Calculated properties

At the WC level, Hf2InTe4 [P2/m, monoclinic] shows a calculated energy band gap of 0.00 eV.
According to OFR2, RbSe2Yb [R-3m, rhombohedral] (ε_biax = +0.5% in the (0001) plane) (remark: 4f levels left out) has a total energy per atom referenced to zero strain of 0.360 meV per atom and a direction-averaged in-plane stress σip (positive for tension) of 0.439 GPa.
According to PET-OMat-S (machine-learned potential), La2RhCuB2N2 [P-4m2] has a volume per atom of 13.8 Å3/atom.
At the DFT-PBEsol level, Ba2O6ScTa [P4/mmm, tetragonal] ([001] axis strained by -1.5%, remaining dimensions unchanged) (remark: doubtful) shows a mean clamped-ion dielectric constant of 5.189 and a mean long-wavelength refractive index of 2.278.
According to DFT (LDA), NTi2Zn [P6_3/mmc, hexagonal] has a volume per atom of 12.5 Å3/atom.
According to SCAN+rVV10, rhombohedral Sb2Te3 (shear strain of +2.25% between the [1-100] and [0001] directions) has a total energy per atom referenced to zero strain of 1.183 meV per atom and a τ of 0.480 GPa.
At the rVV10 level, MoSe2Te10Ti4W [Cm, monoclinic] ([010] axis strained by -3%, remaining dimensions unchanged) shows an electronic DOS in a window of about ±0.4 eV centered on the Fermi energy of 0.801 states/eV per atom, a total energy per atom referenced to zero strain of 6.349 meV per atom and a longitudinal stress in uniaxial tension (+) or compression (−) of -2.681 GPa.
According to hybrid DFT (HSE06), MnFe [Pmma] has an electronic DOS in a window of about ±0.2 eV centered on the Fermi energy of 0.773 states/eV per atom and an average Fermi velocity of 4.391 10⁵ m/s.
At the DFT (r2SCAN) level, Lu2ScAlO6 [C2/m] (+3% uniaxial strain along [010], other dimensions held) (remark: without LO-TO splitting) shows a highest Γ-point phonon frequency of 696 cm⁻¹.
At the PET-OMat-S (machine-learned potential) level, MgPb4Se3Te2 [R-3m, rhombohedral] shows a single-crystal elastic constant C44 of 31.76 GPa, a VRH Poisson's ratio of 0.297, a vL (polycrystal) of 3.113 km s⁻¹, an isotropic aggregate VS of 1.673 km s⁻¹ and an elastic Debye temperature θD of 178.6 K.
At the CAM-B3LYP level, ordered Mg0.25Cd0.75S [I-42m, tetragonal] shows a calculated smallest direct gap of 5.293 eV.
According to hybrid DFT (HSE06), Au2InLaO4 [C2/m, monoclinic] has a mean distance d_avg of the 6 nearest atoms from the In site of 2.224 Å.
At the hybrid DFT (HSE06) level, RbMgBiCl6 [P312] shows a volume per atom of 32.8 Å3/atom.
According to SevenNet-0 (machine-learned potential), Au4HfScSi2 [Amm2, orthorhombic] (remark: doubtful: it relaxed to a cell whose proportions differ from the given one's by over 8%) has a GH of 18.07 GPa, a VRH Young's modulus of 51.77 GPa, a VRH Poisson's ratio of 0.433, a vL (polycrystal) of 3.482 km s⁻¹, an isotropic aggregate VS of 1.200 km s⁻¹ and an elastic Debye temperature θD of 156.0 K.
According to DFT (r2SCAN), ordered In0.5Ga0.5Te [I222, orthorhombic] (under 1 GPa pressure) has a volume per atom of 29.9 Å3/atom.
According to DFT (r2SCAN), GeMn [Pm-3m, cubic] (at the lattice parameters of MnSi) has an elastic Debye temperature θD of 444.4 K.